Simulation summary

Crystal  System  Method  Remark  Stable charge state q for E$_{F}$ anywhere in the Si$_{0.75}$Ge$_{0.25}$ band gap [e]
Si$_{0.75}$Ge$_{0.25}$(001)/SiO$_{2}$ interface with Si$_{0.75}$Ge$_{0.25}$ pseudomorphically strained to Si  Si dangling bond (backed by two Si and one Ge, a centre of the Pb family) with N in place of the Si near the interface, 0.9 Å into the Si0.75Ge0.25 from interface 1  DFT-r2SCAN  one site in one model; shallow levels aren't counted  0.00